DFT results

Task: estimate the HSE06-D3(BJ)//r²SCAN+rVV10 result for a neutral In atom on Al's site in clean AlSb(110) (1.61 nm² cell) (remark: r2SCAN+rVV10 missed its lab check).
Answer: ΔE_seg from layer 6 to the surface layer, negative when the atom prefers the surface layer -0.30 eV, energy change on moving the atom from the sixth layer to the second layer -0.01 eV, segregation energy, 6th atomic layer → 3rd atomic layer (negative = favourable) -0.02 eV and E_seg(6→4), negative = favourable 0.00 eV